DFT results

At the HISS level, the tetragonal PdRb2H2(001) surface (I4/mmm) (slab thickness = 19.0 Å) shows a calculated smallest direct gap of 2.249 eV.

According to r2SCANh, a Bi_Se center (next to 1 Se) in monoclinic lanthanum diselenide (P2_1/c) (on 1 of 16 sublattice sites) has a calculated gap between filled and empty levels of 0.000 eV.

According to HSEsol, the tetragonal ZnRh5W4(101) surface (P4/mmm) (slab thickness = 10.9 Å) (remark: doubtful: it includes the strain energy of another functional's geometry) has a surface energy of 3.3 J/m².

According to GAM, the tetragonal BiYBa(100) surface (I4/mmm) (slab thickness = 9.8 Å) has a calculated band gap of 0.0 eV.

According to PET-OMat-S (machine-learned potential), orthorhombic ordered Ga0.2Al0.8As0.2Sb0.8 (Imm2) has a formation energy of -0.2 eV per atom.

At the DFT-r2SCAN level, HfZr3Ni4Ge4 (Pm) shows a formation energy of -0.8 eV per atom.

At the DFT-PBEsol level, monoclinic PtTe5 (P2/m) shows a volume of 28 Å³ per atom.

According to DFT-r2SCAN, rhombohedral Ga3Co4Ge (R3) has a density of states within about 0.4 eV of the Fermi level of 0.656 states/eV per atom, a spin polarisation near the Fermi level of -53.51 % and a largest spin moment on one atom of 0.995 μB.

According to DFT-r2SCAN, orthorhombic PtNiSi2 (Pmn2_1) has a formation energy of -0.6 eV per atom.

According to DFT-r2SCAN, tetragonal Rh9TaSc2 (P4/mmm) has a lattice constant a of 3.884 Å and a lattice constant c of 11.67 Å.

According to CHGNet 0.3.0 (machine-learned potential), the cubic RhMnHf2(110) surface (Fm-3m) (slab thickness = 6.7 Å) has a surface energy of 1.2 J/m².

According to DFT-r2SCAN, K substituting for La (next to 1 Bi, 3 Sb and 2 Te) in La6BiSb3Te2 (P-1) (1 in 18) has a density of states within about 0.4 eV of the Fermi level of 0.330 states/eV per atom.